First-principles data

formula; space group; system; functional; result
monoclinic CoPt3SiGe3; Pm; with the lattice vectors of CoNi3SiGe3; DFT (LDA); density of states within about 0.2 eV of the Fermi energy 0.235 states/eV per atom
Si5CGe4; R3m; +1% uniaxial strain along [1-100]; DFT (r2SCAN); "density of states within about 0.2 eV of the Fermi energy 0.043 states/eV per atom; E_strain 0.825 meV/atom; axial stress under uniaxial loading (tensile positive) 1.375 GPa"
cubic LiNiGa2; Fm-3m; with the lattice vectors of LiPtGa2; DFT (r2SCAN); "density of states within about 0.2 eV of the Fermi energy 0.300 states/eV per atom; mean Fermi velocity ⟨vF⟩ 8.444 10⁵ m/s; largest single-site spin moment (m_max) 0.000 μ_B"
orthorhombic PbCuOS; Pmmm; -; DFT-PBE; "density of states within about 0.2 eV of the Fermi energy 0.385 states/eV per atom; mean Fermi velocity ⟨vF⟩ 4.791 10⁵ m/s"